DFT results

## brucite-type Cd(OH)2
r²SCAN results
hot-electron energy loss rate due to polar optical phonons: 11.228 eV/ps
Fröhlich phonon emission time of a hot electron: 4.9 fs
eff. mass of a hot conduction-band electron: 0.357 mₑ
inverse effective permittivity 1/ε(∞) − 1/ε(0) for cooling by polar phonon emission: 0.1720

## RbGeAs in P63mc
r²SCAN results
hot-electron energy loss rate due to polar optical phonons: 0.120 eV/ps
Fröhlich phonon emission time of a hot electron: 69.5 fs
eff. mass of a hot conduction-band electron: 0.159 mₑ
hot-hole cooling rate due to polar phonons: 0.206 eV/ps
hot-hole Fröhlich scattering time for phonon emission: 42.2 fs
hot-hole effective mass: 0.417 mₑ